PET-MAD-S 1.6 (machine-learned potential) run on Ge5N8Si (F-43m, no. 216), (111)-plane biaxial strain: +3%, cell clamped out of plane finished: elastic strain energy = 32.99 meV/atom, direction-averaged in-plane stress σip (positive for tension) = 17.11 GPa
MACE-MPA-0 (machine-learned potential) run on CoGeMnSi (P2_1, no. 4), (001)-plane biaxial strain: +2%, cell clamped out of plane finished: elastic strain energy = 9.593 meV/atom, direction-averaged in-plane stress σip (positive for tension) = 6.041 GPa